a-HfO₂ (6.7 OH/nm²), reaction O-[C3H9Si]* + LaCp3 → O-La(C5H5)2* + [C3H9Si]C5H5 (LaCp3 = tris(cyclopentadienyl)lanthanum) at a full inhibitor layer of (dimethylamino)trimethylsilane (bound by SiMe3(NMe2) + H* → SiC3H9* + C2H7N; 2.5 per nm²), less one molecule per cell,, 1.19 nm² slab cell, gas phase at 10 Pa; transition-state theory on optB88-vdW//r²SCAN+rVV10 (remark: not checked against measurements; a spectator ligand has slipped on or left its metal; one patch of a glass that a learned potential made; with estimated vibrations); common logarithm of the forward reaction rate coefficient (per second, from the adsorbed state) at 250 °C -10.8